Computed values

compound, space group, system, functional, result
Pb2HfSnO6, "Amm2, #38", -, PBE, V/N 14.5 Å³/atom
AlGa3N4, "P3m1, #156", -2.25% axial strain along [11-20] at fixed cross-section, GFN1-xTB (tight binding), elastic strain energy 3.630 meV atom⁻¹; uniaxial normal stress (compression negative) -4.104 GPa
L12 ScPt3, -, -, vdW-DF-C09, DOS near EF (about ±0.2 eV) 0.670 states/eV per atom; avg. Fermi velocity vF 3.998 10⁵ m/s
Fe2Si3, P-4c2, -, PBEsol, calculated minimum direct energy gap 0.203 eV